α-Zn2SiO4, Ga_{Zn} (site 2 of 2), 1 in 12
functional: r²SCAN+rVV10
remark: doubtful
ΔE_sub: 1.16 eV